Computed values

r2SCAN+rVV10 run on hydroxylated rutile SnO2(110), with 4.7 terminal OH and 4.7 bridging OH per nm², surface O atom (bonded to Sn, and to Si of the adsorbate; accepting an H bond from O; level with the adsorbate-free surface's top heavy atom) beside the adsorbed product of the step O-H* + SiMe3(NMe2) → O-SiMe3* + HNMe2, coverage = 0.78/nm2 (remark: the product may have lower forms) finished: bond length O-Sn = 2.01 Å, bond length O-Si (to the adsorbate) = 1.66 Å, hydrogen-bond length from H to its acceptor (accepted from O) = 1.77 Å